Simulation summary

Crystal; Symmetry; Functional; Remark; E_mix (ref. SnS2 and NbS2, both P-3m1) [meV/atom]
NbSn3S8; P-3m1; rVV10; doubtful: the cell and its end members may not have kept one structure; 49.23
NbSnS4; P2/m; rVV10; doubtful: the cell and its end members may not have kept one structure; 45.14